Compound, Case, Method, Remark, Core-level Ga 2p binding-energy shift (relative to its element's mean in the defect-free film) [eV]
amorphous InGaZnO4 of low density (5.24 g/cm³), "Ga atom (neighbours O at 1.75, 1.77 and 1.79 Å; nearest metal Zn at 3.19 Å; 2.48 Å from the defect) at an O vacancy (charge +2; the missing O was bonded to 2 In and 1 Ga; nearest metals In at 2.4 Å, Ga at 2.5 Å, In at 2.6 Å, Ga at 3.2 Å and In at 3.4 Å)", LAK ΔSCF on r²SCAN geometries, "not checked against measurements; a learned potential made the glass; without the cell's charged background, about 0.2 eV higher per unit of positive charge", 1.60